Calculated properties

monoclinic KCl₂(010) slab [C2/m], 6.5 Å film / TPSS / calculated lowest direct bandgap: 2.800 eV